Calculated properties

1. ScMn6Sn2Ge4 in P6/mmm: DFT-r2SCAN volume 15.4 Å³/atom